Calculated properties

At the DFT (r2SCAN) level, an In atom (neighbours O at 2.03, 2.07, 2.08, 2.14 and 2.32 Å; nearest metal Ga at 2.99 Å; 2.76 Å from the defect) at interstitial H (charge +1; as a hydroxyl; nearest metals Ga at 2.5 Å, Ga at 2.6 Å, In at 2.8 Å, Ga at 2.8 Å and In at 2.9 Å) in amorphous In-Ga oxide (In:Ga = 1:5) (remark: such values missed their lab check, which had only other elements; a learned potential made the glass; the sign means little, as η is near 1) shows a ¹¹⁵In C_Q of 267 MHz and an electric field gradient asymmetry parameter of 0.89.

According to DFT (r2SCAN), solute V atoms in titanium nitride (TiN) (Fm-3m) (chemical potentials bounded by the elemental phases or spontaneous vacancy formation, competing compounds not considered) (remark: not checked against measurements) has an activation energy for interstitial diffusion at equilibrium under Ti-rich conditions, referenced to the most stable site of 8.00 eV and an activation energy for interstitial diffusion at equilibrium under N-rich conditions, referenced to the most stable site of 10.22 eV.

According to rev-vdW-DF2, the reaction Ru(C6H6)(tmm)* → Ru(tmm)* + C6H6* on Ru(0001) precovered with 7.5 CO per nm² (1.59 nm² cell, tmm: trimethylenemethane) (remark: DFT didn't follow the whole path) has a Ru-C bond length in the transition state (breaking bond) of 2.20 Å, an abs(ν_imag) at the TS, rigid slab of 46 cm^-1, a transition-state net Bader charge of the adsorbate of 0.25 e and a ZPE difference between transition state and initial state of -0.03 eV.

According to HSE06 on r²SCAN geometries, an O atom (neighbours Ga at 1.85 Å (which has 4 O), Ga at 1.89 Å (4 O), In at 2.15 Å (3 O); 3.87 Å from the defect) at an O vacancy holding one H (charge 0; as H on metal; the missing O was bonded to 3 In and 1 Ga; nearest metals Ga at 2.1 Å, In at 2.5 Å, In at 2.7 Å, In at 3.2 Å and In at 3.2 Å) in a-In-Ga-O (cation ratio In:Ga = 1:1) (remark: a learned potential made the glass; this form is never the stable one in HSE06) has a s-channel spin population in the atom's projector augmented-wave sphere of 0.006 electrons and an on-site p spin magnetisation within the PAW radius of 0.049 electrons.

According to ωB97M-V//ωB97X-D3(BJ), the reactant complex of the gas-phase ligand exchange SiH3N(CH3)2 + In(CH3)3 → SiH2(CH3)(N(CH3)2) + InH(CH3)2 (singlet) (remark: not checked against measurements) has an enthalpy relative to the separated reactants at 298 K of -63.1 kJ/mol.

At the CCSD(T) with measured sublimation enthalpies level, the reaction Ir(hfac)(CO)2(g) + 7/4 O2(g) → Ir(s) + CF3CHO(g) + 3/2 CF2O(g) + 3/2 CO2(g) + 2 CO(g) (hfac: hexafluoroacetylacetonate) shows a ΔH_r at 298 K of -6.15 eV.

At the RPBE//r²SCAN+rVV10 level, a neutral S atom on P's site in H-covered GaP(001)-2×2 (one hydrogen bonded to each dimer, in-plane cell area 1.18 nm²) (remark: r2SCAN+rVV10 missed its lab check) shows a segregation energy E(atomic layer 7) − E(atomic layer 9) of -0.06 eV.

According to DFT-LDA, the bilayer of MoSSe (Se-Mo-S from the bottom) over MoSSe (S-Mo-Se from the bottom) along the sliding path from AbA BcB to AbA CaC (under -4% biaxial strain, stacking listed bottom to top, anions in uppercase) (remark: not checked against measurements) has a 2D elastic coefficient C11 for an individual layer of 183.1 N/m and a 2D elastic coefficient C12 for an individual layer of 36.2 N/m.

According to HSE06 on r²SCAN+rVV10 geometries, layered hexagonal GaN doped with 33.3 cat% Gd, held flat (ε_xx = ε_yy = +2% referred to the wurtzite phase's (0001) plane, one SQS realization, Ga32Gd16N48) (remark: not checked against measurements; 4f levels left out) has a VBM relative to the wurtzite film's VBM (anion-aligned) of 0.49 eV and a conduction band offset (this phase's CBM minus the wurtzite film's, aligned on the anions) of 0.09 eV.

According to ωB97M-V/C-PCM//B3LYP-D4 with no outer waters, the electrode reaction [WO2Cl(OH)2(H2O)]⁻ + H⁺ + e⁻ ⇄ [WOCl(OH)3(H2O)]⁻ (aqueous) (remark: the same calculation in ωB97M-V/SMD missed its lab check) has an E° vs SHE of -0.41 V.

At the ωB97M-V/SMD//B3LYP-D4 with no outer waters level, aqueous [Ir(C3H4N2)(H2O)5]³⁺ (octahedral, singlet, ligand bound by 1 ring N, protonated at ring N; ligand, in any protonation state: imidazole) shows an Ir–N(ring) Wiberg bond index of 0.55, a smallest Ir–O(water) Wiberg bond index (WBI) of 0.30 and a largest Ir–water Wiberg bond order of 0.39.

According to RPBE ΔSCF on r²SCAN+rVV10 geometries, a surface Pt atom (bonded to H and 9 Pt, and to Si of the adsorbate; 0.1 Å above the adsorbate-free surface's top heavy atom; one of 2 alike) beside reacted SiH4 (split into SiH (on Pt) and 3 × H (on Pt)) on clean Pt(111) surface (adsorbed at a surface density of 0.94 × 10¹⁴ per cm²) (remark: its lab check passed, but had no case like this; other products may be lower) has a Pt 4f7/2 core-level binding energy relative to E_F (calibrated against one experimental peak) of 71.53 eV and an E_B(Pt 4f7/2) − E_B(substrate Pt 4f7/2) of 0.47 eV.

According to r²SCAN+rVV10, the reaction N2H4(g) → NH2* + NH2* (dissociative adsorption; NH2 goes to the Al adatom and NH2 to the N rest atom) at an adatom and the nearest rest atom (bare Al and bare N) on clean AlN(000-1) surface with aluminum adatoms in a (2×2) arrangement (surface supercell of 1.00 nm²) (remark: not checked against measurements) has an E_ads of the unreacted molecule (negative = bound) of -2.24 eV and a reaction energy from separated reactants to product of -3.25 eV.

At the DFT (r2SCAN) level, a C–C defect pair (C_{i}–C_{i}) in 4H-silicon carbide (net spin moment: 0 μB for charge +2, 1 μB for charge +1) (remark: such values missed their lab check) shows a reorganization energy in charge state +2, from the optimized geometry of charge state +1 of 0.38 eV, a mean number of phonons emitted (Huang–Rhys factor) on relaxing in charge state +2 from the charge +1 geometry of 4.9, an effective harmonic phonon energy of the q = +2 potential energy curve in the +2/+1 configuration coordinate diagram of 69 meV, a reorganization energy in charge state +1, from the optimized geometry of charge state +2 of 0.49 eV, a mean number of phonons emitted (Huang–Rhys factor) on relaxing in charge state +1 from the charge +2 geometry of 5.5 and an effective harmonic phonon energy of the q = +1 potential energy curve in the +2/+1 configuration coordinate diagram of 83 meV.

At the DFT (r2SCAN) level, a regular Si-Si bond with added N near the interface of SiO2 on Si(001) (model 3) (1.6 Å into the Si from interface 1) (remark: one site in one model; shallow levels aren't counted; the defect moves or rebonds away from this site; its rebonding leaves an atom further out short of a bond) shows a stable charge state q for E_F = E_V (Si) of 1 e and a stable charge state with the Fermi level at the conduction band minimum of Si of -1 e.

According to r²SCAN with HSE06 band edges, Pt substituting for Mg (PtMg) in MgZnO2 (Pmc2_1) (chemically ordered alloy) (remark: spin-orbit coupling matters here, and is left out; less sure for a partly filled d or f shell; a charge may not be stable; the host's gap may be too narrow) has a (-1/-2) double acceptor level above the valence band of 3.60 eV and a (-1/-2) double acceptor level below the conduction band of 0.26 eV.

According to r²SCAN+rVV10, the ligand transfer F* + TiCl4 → Cl* + TiFCl3, which hands Cl to a top Hf atom (originally bonded to 6 F) on HfF4 in amorphous form (cell area 1.39 nm²) (remark: not checked against measurements; one site of one small amorphous model) has an energy of the most strongly bound state found relative to the separated reactants of -1.10 eV and an energy of the separated products relative to the most strongly bound state found of 1.07 eV.

At the PBE0-D3(BJ)/SMD//B3LYP-D4 level, the aqueous cleavage of the Si-O bond of Si(CH3)2(OH)-OSi(OH)3 (a cluster model of a low-k organosilicate) by two HF (3 further explicit waters, etchant at 1 mol/L, its parts already together, associative path) (remark: this method missed its lab check; the change with temperature is unreliable) shows a log10 of the pseudo-first-order Eyring rate constant per bond in s⁻¹ at 80 °C and 1 mol/L preassociated etchant of 1.2.

According to harmonic transition-state theory on rev-vdW-DF2, the reaction Si2H6* → 2 SiH3* on Si-terminated tetragonal MoSi2(112) precovered with 1.8 C6H6 per nm² (A = 1.65 nm²) (remark: this method missed its lab check on clean surfaces' barriers; an adsorbed state may be short-lived) has a log10 of the site-normalized backward rate constant in s⁻¹ at unit coverages, 300 °C of -2.7.

According to r²SCAN on HSE06 geometries, Al on Zr's site next to Sc on Hf's site in HfZrO4 (Pc) (polar orthorhombic phase, Hf and Zr in alternate (001) planes, charge -1, spin 1/2, about C1 symmetry, nucleus: O with 1 Al at 1.98 Å, 1 Zr at 2.04 Å and 1 Hf at 2.13 Å, 2.5 Å from the atom with the most spin) (remark: this charge is never the stable one) has an eQV_zz/h at the ¹⁷O nucleus of -1.33 MHz and a Voronoi spin population of the atom of 0.095 electrons.

At the HSE06 ΔSCF level, an N atom (bonded to 2 Al at 1.84 to 1.94 Å and 2 Ga at 1.90 to 1.91 Å; 4.6 Å from the defect's centre; 1.3 Å into the Al0.25Ga0.75N from the interface at the N face (000-1) of Al0.25Ga0.75N) at an N vacancy (charge +3; 5.8 Å into the Al0.25Ga0.75N from the interface at the N face (000-1) of Al0.25Ga0.75N) in a stack of Si3N4/Al0.25Ga0.75N stack with interfaces on the polar Al0.25Ga0.75N faces (remark: atoms' shifts narrowly missed their lab check; one small model of the interface) shows a N 1s CLS vs. the mean BE in the defect-free Al0.25Ga0.75N interior of 0.73 eV.

According to r²SCAN on HSE06 geometries, a Sr–vacancy defect pair (SrHf–VO) in monoclinic hafnium oxide (charge -1, spin 1/2, on the O site with 3 Hf at a mean 2.08 Å, about C1 symmetry, nucleus: O with 3 Hf at 2.06 to 2.13 Å, 2.13 Å from the atom with the most spin) has an eQV_zz/h at the ¹⁷O nucleus of 0.85 MHz and a Voronoi spin population of the atom of 0.037 electrons.

According to r²SCAN+rVV10, an N atom (bonded to N) of intact adsorbed N2 on clean Co(0001) surface (adsorbed at a surface density of 1.19 × 10¹⁴ per cm²) has a N–N bond length of 1.11 Å and a Δz above the uppermost heavy atom of the adsorbate-free surface of 3.2 Å.

At the r²SCAN+rVV10//rev-vdW-DF2 level, Ni(iPr-amd)2 adsorbed on Ni/Si-terminated NiSi(111) precovered with 3.9 CH3 per nm² (1.54 nm² cell, iPr-amd: N,N'-diisopropylacetamidinate) (remark: the same calculation in rev-vdW-DF2 missed its lab check on clean surfaces; an adsorbed state may be short-lived; it binds differently on the clean surface) shows a coverage-induced change in adsorption energy from the clean surface (positive if weaker) of 2.71 eV.